r²SCAN gives AgMo3 (P4/mmm) (remark: doubtful) an electronic DOS in a window of about ±0.2 eV centered on the Fermi energy of 0.887 states/eV per atom. GGA-PBEsol gives ZrV2C3 (I4/mmm) (lattice fixed to that of ZrTa2C3) an electronic DOS in a window of about ±0.2 eV centered on the Fermi energy of 0.675 states/eV per atom, a polarization-averaged intraband plasma energy of 4.229 eV, an ab-plane unscreened plasma frequency of 4.286 eV, an ωp ∥ c of 4.112 eV, a directionally averaged resistivity–mean free path product of 9.584 10⁻¹⁶ Ω m² and a ρλ perpendicular to the c-axis of 9.314 10⁻¹⁶ Ω m². optB88-vdW predicts that B2 YAu has an electronic DOS in a window of about ±0.2 eV centered on the Fermi energy of 0.604 states/eV per atom and a mean Fermi velocity ⟨vF⟩ of 6.069 10⁵ m/s. LDA gives ScNi2Sn (Fm-3m) (lattice fixed to that of ScPd2Sn) an electronic DOS in a window of about ±0.2 eV centered on the Fermi energy of 0.706 states/eV per atom, a mean Fermi velocity ⟨vF⟩ of 3.743 10⁵ m/s and a maximum spin magnetic moment on a single atom of 0.000 μB. BLYP gives D019 Ti3In (P63/mmc) (remark: doubtful) an electronic DOS in a window of about ±0.2 eV centered on the Fermi energy of 0.888 states/eV per atom. r²SCAN gives CsN2 (I4/mmm) an electronic DOS in a window of about ±0.2 eV centered on the Fermi energy of 0.647 states/eV per atom, a mean Fermi velocity ⟨vF⟩ of 3.714 10⁵ m/s, a polarization-averaged intraband plasma energy of 3.387 eV, an ab-plane unscreened plasma frequency of 2.913 eV, an ωp ∥ c of 4.177 eV and a directionally averaged resistivity–mean free path product of 18.72 10⁻¹⁶ Ω m². LDA gives maldonite (Au2Bi) (under 4 GPa pressure) an electronic DOS in a window of about ±0.2 eV centered on the Fermi energy of 0.221 states/eV per atom. GGA-PBEsol gives WSi (P-6m2) an electronic DOS in a window of about ±0.2 eV centered on the Fermi energy of 0.322 states/eV per atom, a mean Fermi velocity ⟨vF⟩ of 4.910 10⁵ m/s, a polarization-averaged intraband plasma energy of 3.852 eV, an ab-plane unscreened plasma frequency of 3.526 eV, an ωp ∥ c of 4.432 eV and a directionally averaged resistivity–mean free path product of 17.69 10⁻¹⁶ Ω m². r²SCAN gives NbTiMo (I4mm) an electronic DOS in a window of about ±0.2 eV centered on the Fermi energy of 1.329 states/eV per atom and a mean Fermi velocity ⟨vF⟩ of 3.232 10⁵ m/s. RPBE gives L12 Ag3Au (remark: doubtful) an electronic DOS in a window of about ±0.2 eV centered on the Fermi energy of 0.311 states/eV per atom and a mean Fermi velocity ⟨vF⟩ of 10.63 10⁵ m/s. r²SCAN predicts that B2 MgAg (lattice fixed to that of MgHg) has an electronic DOS in a window of about ±0.2 eV centered on the Fermi energy of 0.285 states/eV per atom and a mean Fermi velocity ⟨vF⟩ of 13.05 10⁵ m/s. r²SCAN gives NiAs-type titanium monosulphide an electronic DOS in a window of about ±0.2 eV centered on the Fermi energy of 0.629 states/eV per atom and a mean Fermi velocity ⟨vF⟩ of 2.706 10⁵ m/s. LDA predicts that YAg2Sn (Fm-3m) (lattice fixed to that of YPd2Sn) has an electronic DOS in a window of about ±0.2 eV centered on the Fermi energy of 0.288 states/eV per atom. GGA-PBEsol predicts that PtCu3 (P-6m2) has an electronic DOS in a window of about ±0.2 eV centered on the Fermi energy of 0.349 states/eV per atom, a mean Fermi velocity ⟨vF⟩ of 8.339 10⁵ m/s, a polarization-averaged intraband plasma energy of 7.337 eV, an ab-plane unscreened plasma frequency of 7.803 eV, an ωp ∥ c of 6.301 eV and a directionally averaged resistivity–mean free path product of 7.883 10⁻¹⁶ Ω m². GGA-PBEsol predicts that RuIrNiAl3 (P4mm) has an electronic DOS in a window of about ±0.2 eV centered on the Fermi energy of 0.272 states/eV per atom, a Hill-averaged shear modulus GH of 120.1 GPa, a polycrystalline Young's modulus (Hill) of 303.1 GPa, a C11 of 346.8 GPa, a C12 of 146.6 GPa and a C13 of 137.3 GPa. r²SCAN predicts that CrB-type nickel monoboride has an electronic DOS in a window of about ±0.2 eV centered on the Fermi energy of 0.269 states/eV per atom, a mean Fermi velocity ⟨vF⟩ of 4.822 10⁵ m/s, a polarization-averaged intraband plasma energy of 5.066 eV and a directionally averaged resistivity–mean free path product of 11.03 10⁻¹⁶ Ω m². GGA-PBEsol gives AlB2-type YB2 (P6/mmm) an electronic DOS in a window of about ±0.2 eV centered on the Fermi energy of 0.331 states/eV per atom, a mean Fermi velocity ⟨vF⟩ of 5.991 10⁵ m/s, a Hill-averaged shear modulus GH of 161.2 GPa, a polycrystalline Young's modulus (Hill) of 368.9 GPa, a C11 of 382.5 GPa and a C12 of 47.71 GPa. PW91 gives NiIn2 (I4/mcm) an electronic DOS in a window of about ±0.2 eV centered on the Fermi energy of 0.441 states/eV per atom. SCAN predicts that ZrVC2 (P4/mmm) has an electronic DOS in a window of about ±0.2 eV centered on the Fermi energy of 0.452 states/eV per atom and a mean Fermi velocity ⟨vF⟩ of 4.319 10⁵ m/s. LDA gives Cr3Ga (Pm-3n) an electronic DOS in a window of about ±0.2 eV centered on the Fermi energy of 0.655 states/eV per atom. GGA-PBEsol gives WNb2 (P-3m1) (lattice fixed to that of WMo2) an electronic DOS in a window of about ±0.2 eV centered on the Fermi energy of 0.737 states/eV per atom, a mean Fermi velocity ⟨vF⟩ of 5.923 10⁵ m/s, a polarization-averaged intraband plasma energy of 8.719 eV, an ab-plane unscreened plasma frequency of 8.703 eV, an ωp ∥ c of 8.750 eV and a directionally averaged resistivity–mean free path product of 5.530 10⁻¹⁶ Ω m². LDA predicts that YGa2 (P6/mmm) has an electronic DOS in a window of about ±0.2 eV centered on the Fermi energy of 0.400 states/eV per atom and a mean Fermi velocity ⟨vF⟩ of 6.455 10⁵ m/s. SCAN gives Pb2ZnSe2Te (I4/mmm) an electronic DOS in a window of about ±0.2 eV centered on the Fermi energy of 0.092 states/eV per atom. r²SCAN gives B2 YMg (Pm-3m) an electronic DOS in a window of about ±0.2 eV centered on the Fermi energy of 1.121 states/eV per atom, a mean Fermi velocity ⟨vF⟩ of 3.433 10⁵ m/s, a polarization-averaged intraband plasma energy of 4.185 eV and a directionally averaged resistivity–mean free path product of 11.66 10⁻¹⁶ Ω m². GGA-PBEsol gives Ti2CSn MAX phase (uniaxially strained by +2% along [0001], zero transverse strain) an electronic DOS in a window of about ±0.2 eV centered on the Fermi energy of 0.478 states/eV per atom, an energy relative to the unstrained structure of 4.850 meV/atom and a uniaxial stress (+ tensile, − compressive) of 5.138 GPa. GGA-PBEsol gives beryllium (P63/mmc) an electronic DOS in a window of about ±0.2 eV centered on the Fermi energy of 0.067 states/eV per atom, a polarization-averaged intraband plasma energy of 5.755 eV, an ab-plane unscreened plasma frequency of 6.126 eV, an ωp ∥ c of 4.931 eV, a directionally averaged resistivity–mean free path product of 18.71 10⁻¹⁶ Ω m² and a ρλ perpendicular to the c-axis of 17.03 10⁻¹⁶ Ω m². GGA-PBEsol gives NbW2CN2 (P-6m2) an electronic DOS in a window of about ±0.2 eV centered on the Fermi energy of 0.293 states/eV per atom, a Hill-averaged shear modulus GH of 252.3 GPa, a polycrystalline Young's modulus (Hill) of 621.4 GPa, a C11 of 707.7 GPa, a C12 of 203.3 GPa and a C13 of 201.8 GPa. GGA-PBEsol gives ScCu (Pm-3m) (lattice fixed to that of ScAu) an electronic DOS in a window of about ±0.2 eV centered on the Fermi energy of 0.772 states/eV per atom, a mean Fermi velocity ⟨vF⟩ of 4.415 10⁵ m/s, a polycrystalline Young's modulus (Hill) of 84.84 GPa, a C11 of 96.43 GPa, a C12 of 32.31 GPa and a C44 of 35.89 GPa. MS2 predicts that cubic zirconium(III) nitride (under 5 GPa pressure) has an electronic DOS in a window of about ±0.2 eV centered on the Fermi energy of 0.317 states/eV per atom and a mean Fermi velocity ⟨vF⟩ of 10.59 10⁵ m/s. vdW-DF-cx predicts that face-centered cubic gold (under 6 GPa pressure) has an electronic DOS in a window of about ±0.2 eV centered on the Fermi energy of 0.271 states/eV per atom and a mean Fermi velocity ⟨vF⟩ of 13.98 10⁵ m/s. r²SCAN gives LuHgSn (F-43m) an electronic DOS in a window of about ±0.2 eV centered on the Fermi energy of 0.577 states/eV per atom and a mean Fermi velocity ⟨vF⟩ of 6.221 10⁵ m/s. LDA gives AgLa (Pm-3m) an electronic DOS in a window of about ±0.2 eV centered on the Fermi energy of 1.056 states/eV per atom, a mean Fermi velocity ⟨vF⟩ of 4.872 10⁵ m/s, a polarization-averaged intraband plasma energy of 5.442 eV and a directionally averaged resistivity–mean free path product of 9.429 10⁻¹⁶ Ω m².